Calculated properties

crystal	symmetry	observed	theory	cohesive energy by AFQMC [eV per atom]	share of the cohesive energy that comes from correlation [%]
CsLi2Sb	Fm-3m	-	AFQMC on cohesion (with the RPA's size correction)	2.19	56
Te2O5	P2_1, #4	-	AFQMC on cohesion (with the RPA's size correction)	3.603	69
NaAlP	C2/m	-	AFQMC on cohesion (with the RPA's size correction)	3.29	41
InF3	R-3c, #167	cohesive energy 4.31 eV per atom (heats of formation)	AFQMC on cohesion (with the RPA's size correction)	4.032	30
wurtzite GaP	P6_3mc, #186	GaP (F-43m): cohesive energy 165.8 kcal/mol	AFQMC on cohesion (with the RPA's size correction)	3.75	45.7
Cs2KSbF6	Fm-3m, #225	-	AFQMC on cohesion (with the RPA's size correction)	3.816	38
BaSi7P10	P1	-	AFQMC on cohesion (with the RPA's size correction)	4.298	47
CuAl3P2Se2	P-4m2, #115	-	AFQMC on cohesion (with the RPA's size correction)	4.11	39
SrGe(BO3)2	R-3, #148	-	AFQMC on cohesion (with the RPA's size correction)	6.063	31
Li6O(AsO4)Br	F-43m	-	AFQMC on cohesion (with the RPA's size correction)	4.23	37
Ca3Al2O6	C2/m, #12	-	AFQMC on cohesion (with the RPA's size correction)	5.732	31
Rb2TeS4	C2/m	-	AFQMC on cohesion (with the RPA's size correction)	3.01	55
Li2Al2SiO6	C222	-	AFQMC on cohesion (with the RPA's size correction)	5.90	28
Na2O	Fm-3m	cohesive energy 210 kcal/mol, or 3.04 eV per atom (298 K)	AFQMC on cohesion (with the RPA's size correction)	3.07	46.1
Mg2GaSbN4	Pmn21	-	AFQMC on cohesion (with the RPA's size correction)	4.10	50.6
Ag2InBSe4	I-4	-	AFQMC on cohesion (with the RPA's size correction)	3.431	46
MgGa2S4	I-4, #82	-	AFQMC on cohesion (with the RPA's size correction)	3.909	36
Li4ScF7	F-43m, #216	-	AFQMC on cohesion (with the RPA's size correction)	4.94	24
In4AsP3	I-42m, #121	-	AFQMC on cohesion (with the RPA's size correction)	3.33	49
GeSi2O6	C2, #5	-	AFQMC on cohesion (with the RPA's size correction)	5.973	32
KGe2N3	Cmc21	-	AFQMC on cohesion (with the RPA's size correction)	4.187	52
InAsO4	I4_1/a, #88	-	AFQMC on cohesion (with the RPA's size correction)	4.41	50.5
BaMg2Cl6	P-31m, #162	-	AFQMC on cohesion (with the RPA's size correction)	3.916	23
delafossite CuGaO2	R-3m	-	AFQMC on cohesion (with the RPA's size correction)	4.602	45